Calculated properties

According to rev-vdW-DF2, the band of the bend of OH bonded to Hf and Si (the lower in wavenumber of 2 such; one mode per cell) at the reacting site before the step Hf-O-H* + HfCl4 → Hf-O-HfCl3* + HCl (earlier: HfCl4 binds at O-H and loses Cl as HCl, then H2O replaces the grafted group's Cl with OH, releasing HCl (three times)) on α-cristobalite SiO2(101) surface with 4.9 single silanol groups per nm² (1.6 nm² per periodic cell) (remark: not checked against measurements; less sure, as it couples to atoms that were held) has an infrared intensity per cell for polarization perpendicular to the surface of 22 km/mol.

According to rev-vdW-DF2, the band of the rock of BH2 bonded to two Si (one mode per cell) at the reacting site after the step BH3(g) + H* → BH2* + H2(g) (at a surface Si atom) on hydrogen-covered 2×1 silicon (001) surface (2.4 nm² per periodic cell) (remark: not checked against measurements; the product may have lower forms) has an infrared intensity per cell for polarization perpendicular to the surface of 0.0 km/mol.

At the rev-vdW-DF2 level, the band of the rock of NH2 bonded to Si (the higher in wavenumber of 2 such; 5 modes per cell) at the reacting site after the step N-MoF5* + N2H4 → N-MoF4(NHNH2)* + HF (earlier: MoF6 binds at N-H and loses F as HF; one surface proton had also moved) on β-phase Si3N4 (0001) surface with areal densities of 6.0 NH2/nm² and 6.0 NH/nm² (1.5 nm² per periodic cell) (remark: not checked against measurements; the product may have lower forms; less sure, as it couples to atoms that were held) shows an infrared intensity per cell for polarization perpendicular to the surface of 13 km/mol.

According to GGA-PBEsol, the band of the rock of CH3 bonded to Si (the highest in wavenumber of 3 such; 3 modes per cell) at the reacting site after the step SiMe3(NMe2) → SiMe3* + NMe2* on bare monoclinic HfO2(-111) (1.3 nm² cell) (remark: not checked against measurements; the product may have lower forms) has an infrared intensity per cell for polarization perpendicular to the surface of 6.5 km/mol.